DFT results

We ran r²SCAN with a full core hole on an O atom (neighbours Zn at 2.04 Å (which has 4 O), Zn at 2.09 Å (4 O), In at 2.11 Å (5 O), In at 2.15 Å (6 O)) in amorphous InZnO_x (In/Zn = 1/2) (defect-free, quenched sample 3, 1 eV broadening, energy scale calibrated to ZnO's measured peak) (remark: such values missed their lab check; a learned potential made the glass) and found that its onset energy of the oxygen K-edge NEXAFS spectrum at the 0.25 Mb level is 531.68 eV, its center of gravity of the O K-edge absorption from 528 to 548 eV is 538.46 eV, its energy of the 1st of 3 peaks in the oxygen K-edge X-ray absorption spectrum is 534.5 eV, its O K-edge absorption peak energy (2nd of 3 peaks) is 538.5 eV and its E$_{peak}$ (O K-edge absorption, peak 3 of 3) is 541.1 eV. We ran r²SCAN with half a core hole on an O atom (neighbours Ga at 1.87 Å (which has 5 O), In at 2.19 Å (5 O), In at 2.19 Å (6 O)) in amorphous In-Ga oxide (In:Ga = 2:1) (defect-free, quenched sample 3, 1 eV broadening, energy scale calibrated to ZnO's measured peak) (remark: such values missed their lab check; a learned potential made the glass) and found that its onset energy of the oxygen K-edge NEXAFS spectrum at the 0.25 Mb level is 531.50 eV, its center of gravity of the O K-edge absorption from 528 to 548 eV is 538.46 eV, its energy of the 1st of 3 peaks in the oxygen K-edge X-ray absorption spectrum is 533.3 eV, its O K-edge absorption peak energy (2nd of 3 peaks) is 535.8 eV and its E$_{peak}$ (O K-edge absorption, peak 3 of 3) is 537.5 eV.